Pb2FeO2(PO4) [Cmcm]; r2SCAN+U; net magnetic moment μ: 0.0 μ_B/atom
YMnOsO<sub>6</sub> [No. 149]; r2SCAN+U; net magnetic moment μ: 0.0 μ_B/atom
TiMnAu [No. 129]; DFT (r2SCAN); net magnetic moment μ: 0.0 μ_B/atom
Cs<sub>2</sub>CuAlBr<sub>6</sub> [No. 5]; DFT (PBE); net magnetic moment μ: 0.0 μ_B/atom
1T-titanium(IV) telluride [No. 164]; r2SCAN+rVV10; net magnetic moment μ: 0.0 μ_B/atom
Na<sub>2</sub>InGaTe<sub>4</sub> [No. 121]; HSEsol; net magnetic moment μ: 0.0 μ_B/atom
Th<sub>6</sub>PdGe<sub>2</sub> [No. 140]; DFT (r2SCAN); net magnetic moment μ: 0.0 μ_B/atom
Ba<sub>2</sub>CoSbO<sub>6</sub> [No. 99]; DFT (r2SCAN); net magnetic moment μ: 0.0 μ_B/atom
lanthanum yttrium sulfide [No. 62]; r2SCAN+rVV10; net magnetic moment μ: 0.0 μ_B/atom
LiTlSe<sub>2</sub> [No. 122]; r2SCAN+rVV10; net magnetic moment μ: 0.0 μ_B/atom
ScVNi<sub>2</sub>Si<sub>2</sub> [No. 31]; DFT (PBE); net magnetic moment μ: 0.0 μ_B/atom
W<sub>2</sub>Be<sub>10</sub>C<sub>7</sub> [No. 160]; DFT (r2SCAN); net magnetic moment μ: 0.0 μ_B/atom
NaLi<sub>3</sub>GeO<sub>4</sub> [No. 40]; DFT (PBE); net magnetic moment μ: 0.0 μ_B/atom
Ba3Mo2O5I2 [I4/mmm]; DFT (r2SCAN); net magnetic moment μ: 0.0 μ_B/atom
niobium(II) oxide [No. 187]; DFT (PBE); net magnetic moment μ: 0.0 μ_B/atom
chlorine trifluoride [No. 1]; r2SCAN+rVV10; net magnetic moment μ: 0.0 μ_B/atom
TaReCo [No. 74]; DFT (PBE); net magnetic moment μ: 0.0 μ_B/atom
NaLuSi2O4(OH)4 [P1]; r2SCAN+rVV10; net magnetic moment μ: 0.0 μ_B/atom
potassium tribromide [No. 62]; r2SCAN+rVV10; net magnetic moment μ: 0.0 μ_B/atom
Na<sub>3</sub>Bi<sub>2</sub>O<sub>2</sub>F<sub>5</sub> [No. 139]; DFT (r2SCAN); net magnetic moment μ: 0.0 μ_B/atom
Na<sub>5</sub>Tl<sub>3</sub>Fe<sub>2</sub>O<sub>10</sub> [No. 12]; r2SCAN+U (remark: the magnetic order is undecided); net magnetic moment μ: 0.5 μ_B/atom
Ag4MgSnTe4 [Cm]; HSEsol; net magnetic moment μ: 0.0 μ_B/atom
MgBeF4 [Pmn21]; DFT (PBE); net magnetic moment μ: 0.0 μ_B/atom
double perovskite Ba<sub>2</sub>MnMoO<sub>6</sub>; hybrid DFT (HSE06); net magnetic moment μ: 0.0 μ_B/atom